Compound  Space group  System  Theory  Remark  Result  expt.
IrNi  Pm$\bar{3}$m, #221  1.5 GPa  PW91  -  density of states within about 0.2 eV of the Fermi level 1.122 states/eV per atom; mean Fermi velocity 4.170 10⁵ m/s  -
AlGaO$_3$  R$\bar{3}$c, #167  -  r2SCAN+rVV10  -  volume 9 Å³ per atom  -
Ti$_2$CaSrO$_6$  Cmcm, #63  -  HSEsol  -  calculated band gap 3.5 eV  -
Si$_3$Sn  Fm$\bar{3}$m, #225  -  WC  -  density of states within about 0.2 eV of the Fermi level 0.527 states/eV per atom; mean Fermi velocity 12.89 10⁵ m/s  -
TiZrO$_4$  P$\bar{4}$m2, #115  -  DFT (PBEsol)  -  volume 10 Å³ per atom  -
hexagonal GeSb$_4$Te$_7$  P$\bar{3}$m1, #164  -  rev-vdW-DF2  doubtful: the gap is so narrow that the bands may be crossed or inverted  calculated band gap 0.1 eV  GeSb4Te7 (amorphous): optical gap 0.5 eV (film, optical transmission)
ReSnSSe$_3$  P3m1, #156  -  PBE+D3(BJ)  -  volume 22 Å³ per atom  -
Ga$_6$CuCo  P$\bar{6}$m2, #187  -  DFT (PBE)  doubtful: it includes the strain energy of another functional's geometry  formation energy 0.0 eV per atom  -
In$_2$Pd$_3$Ag$_3$Au$_2$  Pm, #6  Pm chemical order, 67% hetero-pairs  DFT (PBEsol)  -  lattice constant a 5.029 Å; lattice constant b 3.021 Å; lattice constant c 11.29 Å; density 12.37 g/cm³; mean distance to the nearest neighbour 2.761 Å; β of the conventional cell 97.36 °  -
BiIn$_7$  P$\bar{6}$m2, #187  -  DFT (PBEsol)  -  density of states within about 0.2 eV of the Fermi level 0.518 states/eV per atom  -
TiPdSi  F222  -  revPBE  -  formation energy -0.4 eV per atom  -
ZnGeO$_2$  Cm, #8  -  HSE06@PBE  -  calculated band gap 2.9 eV  -